Calculated properties

Q: What does r2SCAN+U give for Be3MnO4 (P-43m)?
A: The mass density is 3.62 g cm⁻³ and the decomposition energy (negative if stable) is 224 meV atom⁻¹.